Calculated properties

When WNi$_2$Fe [#123] is calculated with HSE06 hybrid DFT, the N(E) within ~0.4 eV of E$_F$ is 0.477 states/eV per atom.
We ran r2SCAN meta-GGA on AgCuNb$_{10}$ [#65] (2 + 2 superlattice) and found that its N(E) within ~0.4 eV of E$_F$ is 0.965 states/eV per atom.
When In$_2$NiAg [#187] is calculated with WC, the N(E) within ~0.4 eV of E$_F$ is 0.511 states/eV per atom.
When Fe$_3$MnZr$_2$Hf$_2$ [#99] (2 + 2 superlattice) is calculated with BLYP (remark: doubtful: the average over energy may be far from the value at the Fermi level itself, and can even change the other way), the N(E) within ~0.4 eV of E$_F$ is 0.668 states/eV per atom.
We ran HSE06 hybrid DFT on AlCu [#221] and found that its N(E) within ~0.4 eV of E$_F$ is 0.272 states/eV per atom.
We ran LAK on CdZr3 [I4/mmm] and found that its N(E) within ~0.4 eV of E$_F$ is 0.906 states/eV per atom.
When Zr3In [Pm-3n] is calculated with HSE06 hybrid DFT, the N(E) within ~0.4 eV of E$_F$ is 0.885 states/eV per atom.
When W$_2$B [#140] is calculated with WC, the N(E) within ~0.4 eV of E$_F$ is 0.547 states/eV per atom.
When HfTaMn2 [P4/mmm] is calculated with r2SCAN meta-GGA, the N(E) within ~0.4 eV of E$_F$ is 0.739 states/eV per atom, the near-E$_F$ spin polarization is -50.09 % and the largest on-site spin moment is 0.515 μ_B.
When AgSb [#51] is calculated with WC, the N(E) within ~0.4 eV of E$_F$ is 0.383 states/eV per atom.
When Cu$_2$V$_5$Ta$_5$ [#51] (2 + 2 superlattice) is calculated with r2SCAN meta-GGA, the N(E) within ~0.4 eV of E$_F$ is 1.123 states/eV per atom.
When Al$_4$PdNiMn$_2$ [#47] (1 + 1 superlattice) is calculated with DFT-LDA, the N(E) within ~0.4 eV of E$_F$ is 0.612 states/eV per atom, the near-E$_F$ spin polarization is -43.53 % and the largest on-site spin moment is 1.955 μ_B.
We ran HLE17 on RhCaSiN [#129] and found that its N(E) within ~0.4 eV of E$_F$ is 0.168 states/eV per atom.
We ran HSE06 hybrid DFT on Sn$_2$Co$_4$CuMn [#123] (2 + 2 superlattice) (remark: doubtful: it relaxed to a cell whose proportions differ from the given one's by over 8%) and found that its N(E) within ~0.4 eV of E$_F$ is 0.298 states/eV per atom, its near-E$_F$ spin polarization is -22.68 % and its largest on-site spin moment is 4.055 μ_B.
When SnIr$_2$Ge [#51] (1 + 1 superlattice) is calculated with SOGGA, the N(E) within ~0.4 eV of E$_F$ is 0.402 states/eV per atom.
When Zr3Sn [P63/mmc] is calculated with r2SCAN-L, the N(E) within ~0.4 eV of E$_F$ is 0.963 states/eV per atom.